Computed values

IrSb (Fm-3m)
functional: RPA@r2SCAN
relative total energy (P63/mmc phase taken as zero): 424.9 meV atom⁻¹

NbPdAg (I4mm)
functional: DFT-PBEsol
ΔEf: -0.03 eV/atom

MoCoCu₂ (P4/mmm), lattice fixed to that of MoCoNi₂
functional: MS1
density of states within about 0.2 eV of the Fermi energy: 1.077 states/eV per atom
average Fermi velocity: 2.230 10⁵ m/s
spin polarisation in the vicinity of the Fermi level: 28.23 %
largest local magnetic moment (spin contribution): 1.852 Bohr magnetons

BaLuO₆I (P312)
functional: TASK
electron effective mass: 0.88 m_0